Computed values

With PBEsol, we obtain for La2Au3Ga in Pmm2 (on the lattice of Sr2Au3Ga) a density of states within about 0.2 eV of the Fermi level of 0.690 states/eV per atom.
With PBEsol, we obtain for GaTaHfC in P-3m1, No. 164 a volume of 14.9 Å³/atom.
With PET-OMat-S (machine-learned potential), we obtain for WV2B6 in R-3m, No. 166 a formation energy of -0.53 eV/atom.
Calculations on Mo2MnVPt4 in Cmmm (on the lattice of Ta2MnVPt4) with r2SCAN (remark: doubtful) yield a lowest optical phonon at the zone centre (negative if imaginary) of 74.87 cm⁻¹.